Calculated properties

HfO₂:Gd (12.5 cat%) in the monoclinic P21/c phase with compensating V_O on 3.12% of sites, polar-phase (001) in-plane lattice, ε∥ = -2%, this phase in its lowest-energy epitaxial orientation, single quasirandom Hf₂₈Gd₄O₆₂ supercell by r2SCAN+rVV10 (remark: not checked against measurements) -> ΔE relative to the polar Pca2_1 film -2.4 meV per formula unit
wurtzite gallium nitride, Cd dopant on a Ga site, charge 0, spin 1/2, about Cs symmetry, nucleus: Ga with 4 N at 1.93 to 1.94 Å, 1.94 Å from the atom with the most spin, mean of 2 alike by HSE06 (remark: the isotropic part lacks core polarization) -> ⁶⁹Ga A-tensor eigenvalue of least magnitude -91.3 MHz, intermediate-magnitude principal value of the ⁶⁹Ga hyperfine tensor -95.6 MHz, ⁶⁹Ga principal hyperfine coupling constant (largest in magnitude) -96.1 MHz
monoclinic hafnium oxide, S–Nb defect pair (S_{O}–Nb_{Hf}), charge -1, spin 1, on the O site with 3 Hf at a mean 2.08 Å, about C1 symmetry, nucleus: O with 2 Hf at 2.02 to 2.05 Å and 1 Nb at 2.16 Å, 2.16 Å from the atom with the most spin by HSE06 -> smallest-magnitude principal value of the ¹⁷O hyperfine tensor -0.99 MHz, ¹⁷O A-tensor eigenvalue of intermediate magnitude 2.26 MHz, principal component of A(¹⁷O) with the largest absolute value 4.72 MHz, core-polarisation term of the isotropic ¹⁷O HFCC 0.85 MHz
In-Ga-Zn oxide (amorphous, 2:1:3 metal atomic ratio), Zn atom (bonded to 4 O; 2.48 Å from the defect) at interstitial H (charge -1; as a hydroxyl; nearest metals Zn at 2.5 Å, Zn at 2.6 Å, In at 2.8 Å, Ga at 3.0 Å and In at 3.2 Å) by LAK on r2SCAN geometries (remark: such values missed their lab check; a learned potential made the glass; it may ionize in a larger cell; metals trap two of the electrons, and in HSE06 such forms are almost never as stable as charge +1; includes a lasting rearrangement of the glass) -> zinc-67 quadrupolar coupling C_Q 23.9 MHz
reaction Ta(NH3)Cp2* → TaCp2* + NH3* on N-terminated ε-TaN(10-11) by harmonic transition-state theory on r2SCAN+rVV10//rev-vdW-DF2 (remark: the same calculation in rev-vdW-DF2 missed its lab check on barriers) -> decadic logarithm of the forward rate coefficient in s⁻¹ at 200 °C 5.4, decadic logarithm of the forward rate coefficient in s⁻¹ at 300 °C 7.0, decadic logarithm of the forward rate coefficient in s⁻¹ at 400 °C 8.1, log10(k_rev/s⁻¹) at 300 °C, per site at unit coverages -2.6
amorphous In2O3, hydroxyl's O at interstitial H (charge +1) by LAK with a full core hole on r2SCAN geometries (remark: such values missed their lab check; a learned potential made the glass; some sites aren't minima in HSE06; some sites include a lasting rearrangement of the glass) -> onset energy E_onset of the O K absorption edge at 0.25 Mb (average of 29 site values, 1 eV broadening, calibrated against the measured ZnO peak) 533.27 eV, min E_onset of the O K edge (29 sites, σ_abs = 0.25 Mb, broadening 1 eV, aligned to exp. ZnO peak) 532.63 eV, photon energy at which the O K-edge absorption cross-section rises to 0.25 Mb (highest of 29 sites, 1 eV broadening, calibrated on the experimental ZnO peak) 533.98 eV, 1σ(E_onset) for O K-edge absorption over 29 sites 0.31 eV, O K-edge onset for O bonded to 2 In (σ = 0.25 Mb, 1 eV broadening, calibrated to expt. ZnO peak, avg. of 6 sites) 532.90 eV, O K-edge onset for O bonded to 3 In (σ = 0.25 Mb, 1 eV broadening, calibrated to expt. ZnO peak, avg. of 22 sites) 533.35 eV
reaction Ir(CH2CHCHCH2)(Cp)* → Ir(cyclo[CCHCHCHCH])(CH2CHCHCH2)* + H* on Ir(211) precovered with 7.7 CO per nm², cell cross-section 1.82 nm^2 by harmonic transition-state theory on rev-vdW-DF2 (remark: this method missed its lab check on clean surfaces' barriers; may be too fast, as any rise to the separated fragments isn't counted) -> decadic logarithm of the forward rate coefficient in s⁻¹ at 200 °C 3.5, decadic logarithm of the forward rate coefficient in s⁻¹ at 300 °C 5.1, decadic logarithm of the forward rate coefficient in s⁻¹ at 400 °C 6.2, log10 of the reactive sticking probability at 300 °C, assuming no blocking by the layer 0.0
gas-phase reaction of Ir(CH₂CHCH₂)(CO)₃ with SiH₂Cl₂ giving the oxidative-addition product IrH(CH₂CHCH₂)(SiHCl₂)(CO)₃ by r2SCAN-D4//ωB97X-D3(BJ) (remark: the same calculation in ωB97M-V missed its lab check on transition metals' reaction enthalpies) -> ΔH_rxn at 298 K -49.2 kJ mol⁻¹